Calculated properties

CaMgAuAl (C2/m), (001) surface, 22.7 Å film
functional: DFT (PBEsol)
calculated Eg: 0.00 eV

Cr2MoS2Se4 (P3m1, No. 156)
functional: HISS
remark: doubtful: a missing or small moment may come from starting with too little spin, or none
calculated Eg: 0.67 eV